CO adsorbate on a hydroxylated monoclinic HfO₂(-111) surface with terminal and bridging OH coverages of 2.3 and 2.3 per nm², respectively, adsorbed without dissociation, 0.76/nm²
functional: rev-vdW-DF2//r2SCAN+rVV10
remark: not checked against measurements
binding energy to the surface (negative if bound): -0.54 eV

SiCl₄ on a fluorinated rutile SnO₂(110) slab with 4.7 terminal and 4.7 bridging F per square nanometre, adsorbed without dissociation, 0.78/nm²
functional: r2SCAN+rVV10
remark: not checked against measurements; depends on the slab's thickness; at best metastable, as a reacted form is lower in r2SCAN+rVV10
binding energy to the surface (negative if bound): -0.45 eV